{"compound": "BaPdPtSn2", "space_group": "I-4m2", "method": "DFT-r2SCAN", "ħω_p (intraband, unscreened) [eV]": 4.67, "lowest bare plasma energy over all polarisations [eV]": 4.21, "lowest plasmon energy [eV]": 11.11, "plasmonic quality factor −ε1/ε2 at 633 nm": 0.41, "absorptance averaged over the solar spectrum in the opaque limit [%]": 44, "visible transmittance T_vis at a film thickness of 10 nm [%]": 47}